First-principles data

compound & space group & functional & result \\
\hline
chalcopyrite ZnSiSb2 & - & r²SCAN & ρ 5.09 g/cm3; E_hull (compound itself excluded from the hull) 45 meV/atom; E_coh 2.84 eV atom⁻¹ \\
ScPtIn & P-62m & r²SCAN & ρ 10.12 g/cm3; E_hull (compound itself excluded from the hull) -31 meV/atom; E_coh 5.06 eV atom⁻¹; total DOS at the Fermi energy 0.75 per eV per atom \\